{"formula": "monoclinic BaV₃O₈", "sg": "P2₁/m, #11", "xc": "r2SCAN meta-GGA", "ρ_calc [g/cm³]": 4.30, "formation energy ΔEcp relative to the most competing phases [meV/atom]": -14, "E_coh [eV atom⁻¹]": 6.04}
{"formula": "triclinic Ca₄Zr₄TiGe₇O₂₈", "sg": "P1, #1", "xc": "r2SCAN meta-GGA", "ρ_calc [g/cm³]": 4.27, "formation energy ΔEcp relative to the most competing phases [meV/atom]": 15, "E_coh [eV atom⁻¹]": 6.01}
{"formula": "Hf15PdSi16", "sg": "Cm", "xc": "r2SCAN meta-GGA", "ρ_calc [g/cm³]": 9.94, "formation energy ΔEcp relative to the most competing phases [meV/atom]": 58, "E_coh [eV atom⁻¹]": 6.23, "N(EF) [per eV per atom]": 0.27}
{"formula": "triclinic In₄Sn₃O₁₂", "sg": "P1̄, #2", "xc": "r²SCAN+rVV10", "ρ_calc [g/cm³]": 7.29, "formation energy ΔEcp relative to the most competing phases [meV/atom]": 33, "E_coh [eV atom⁻¹]": 4.80, "measured": "In4Sn3O12 (rhombohedral, R-3): density 7.303 g/cm³ (calculated X-ray density, X-ray diffraction)"}
{"formula": "tetragonal In₈Se", "sg": "I4/mmm, #139", "xc": "r2SCAN meta-GGA", "ρ_calc [g/cm³]": 6.95, "E_coh [eV atom⁻¹]": 2.47, "N(EF) [per eV per atom]": 0.45}
{"formula": "tetragonal TaRh₇", "sg": "P4/mmm, #123", "xc": "r2SCAN meta-GGA", "ρ_calc [g/cm³]": 13.23, "E_coh [eV atom⁻¹]": 6.01, "N(EF) [per eV per atom]": 1.071}
{"formula": "SnGeO4", "sg": "Cmmm", "xc": "r²SCAN+rVV10", "ρ_calc [g/cm³]": 6.67, "formation energy ΔEcp relative to the most competing phases [meV/atom]": 50, "E_coh [eV atom⁻¹]": 5.03}
{"formula": "tetragonal Zr₄PdGa", "sg": "I422, #97", "xc": "r2SCAN meta-GGA", "ρ_calc [g/cm³]": 7.41, "formation energy ΔEcp relative to the most competing phases [meV/atom]": 23, "E_coh [eV atom⁻¹]": 5.44, "N(EF) [per eV per atom]": 1.01}
{"formula": "rhombohedral Zn₂In₂O₅", "sg": "R3m, #160", "xc": "r2SCAN meta-GGA", "ρ_calc [g/cm³]": 6.30, "formation energy ΔEcp relative to the most competing phases [meV/atom]": 93, "E_coh [eV atom⁻¹]": 4.08}
{"formula": "monoclinic Ba₅Mg₄Au₄", "sg": "C2/m, #12", "xc": "r2SCAN meta-GGA", "ρ_calc [g/cm³]": 5.77, "formation energy ΔEcp relative to the most competing phases [meV/atom]": 17, "E_coh [eV atom⁻¹]": 2.90, "N(EF) [per eV per atom]": 0.71}
{"formula": "rhombohedral ordered Hf₀.₈Zr₀.₂N", "sg": "R3̄m, #166", "xc": "r2SCAN meta-GGA", "ρ_calc [g/cm³]": 12.25, "formation energy ΔEcp relative to the most competing phases [meV/atom]": 150, "E_coh [eV atom⁻¹]": 7.30, "N(EF) [per eV per atom]": 0.32}
{"formula": "rock-salt niobium monoxide", "sg": "Fm3̄m, #225", "case": "spin polarization neglected", "xc": "r2SCAN meta-GGA", "ρ_calc [g/cm³]": 8.20, "E_coh [eV atom⁻¹]": 6.02, "N(EF) [per eV per atom]": 0.683, "measured": "NbO (Pm-3m): density 7.26 g/cm³ (293 K), cohesive energy 7.3 eV per atom (heat of atomization of crystalline solid)"}
{"formula": "cubic VMnCoGa", "sg": "F4̄3m, #216", "case": "spin polarization neglected", "xc": "r2SCAN meta-GGA", "ρ_calc [g/cm³]": 8.44, "E_coh [eV atom⁻¹]": 4.05}
{"formula": "cubic Ti₆PdGaN₂", "sg": "Fm3̄m, #225", "xc": "r2SCAN meta-GGA", "ρ_calc [g/cm³]": 5.95, "formation energy ΔEcp relative to the most competing phases [meV/atom]": 37, "E_coh [eV atom⁻¹]": 5.57, "N(EF) [per eV per atom]": 0.77}
{"formula": "tetragonal CuAl₃P₂Se₂", "sg": "P4̄m2, #115", "xc": "r²SCAN+rVV10", "ρ_calc [g/cm³]": 3.63, "formation energy ΔEcp relative to the most competing phases [meV/atom]": 6, "E_coh [eV atom⁻¹]": 4.21}
{"formula": "K2CuCl5", "sg": "I4mm", "xc": "r²SCAN+rVV10", "ρ_calc [g/cm³]": 2.54, "formation energy ΔEcp relative to the most competing phases [meV/atom]": 38, "E_coh [eV atom⁻¹]": 3.03}
{"formula": "PrBi2AuO4", "sg": "P4/mmm", "xc": "r²SCAN+rVV10", "ρ_calc [g/cm³]": 9.77, "formation energy ΔEcp relative to the most competing phases [meV/atom]": 78}
{"formula": "cubic In₁₆PbAs₁₅", "sg": "I4̄3m, #217", "case": "spin polarization neglected", "xc": "r²SCAN+rVV10", "ρ_calc [g/cm³]": 5.74, "E_coh [eV atom⁻¹]": 3.15, "N(EF) [per eV per atom]": 0.208}
{"formula": "HfTi2P", "sg": "P42/n", "xc": "r2SCAN meta-GGA", "ρ_calc [g/cm³]": 7.62, "formation energy ΔEcp relative to the most competing phases [meV/atom]": 70, "E_coh [eV atom⁻¹]": 5.65, "N(EF) [per eV per atom]": 0.60}
{"formula": "monoclinic SrLaTa₂O₃N₃", "sg": "Pc, #7", "xc": "r2SCAN meta-GGA", "ρ_calc [g/cm³]": 8.51, "formation energy ΔEcp relative to the most competing phases [meV/atom]": 0, "E_coh [eV atom⁻¹]": 6.92}
{"formula": "orthorhombic Fe₂Co₅Ga", "sg": "Pbam, #55", "xc": "r2SCAN meta-GGA", "ρ_calc [g/cm³]": 8.64, "formation energy ΔEcp relative to the most competing phases [meV/atom]": 111, "E_coh [eV atom⁻¹]": 4.55, "N(EF) [per eV per atom]": 0.61}
{"formula": "2H-LiNbSe₂", "xc": "r2SCAN meta-GGA", "ρ_calc [g/cm³]": 5.87, "formation energy ΔEcp relative to the most competing phases [meV/atom]": -28}
{"formula": "cubic C₃As₄", "sg": "P4̄3m, #215", "xc": "r2SCAN meta-GGA", "ρ_calc [g/cm³]": 5.86, "E_coh [eV atom⁻¹]": 4.04, "N(EF) [per eV per atom]": 0.058}
{"formula": "cubic Ta₃Al₂C", "sg": "P4₁32, #213", "xc": "r2SCAN meta-GGA", "ρ_calc [g/cm³]": 11.50, "formation energy ΔEcp relative to the most competing phases [meV/atom]": -3, "E_coh [eV atom⁻¹]": 6.97, "N(EF) [per eV per atom]": 0.28}